Calculated properties

[r2SCAN+rVV10] layered hexagonal (held flat) ZnO with Mg on 33.3% of the cation sites, clamped to the wurtzite phase's (0001) plane at +2% biaxial strain, one quasi-random Zn32Mg16O48 cell: Bader charge of Zn (average) = 1.30 e, Bader charge of Mg (average) = 1.74 e, Bader charge of O (average) = -1.45 e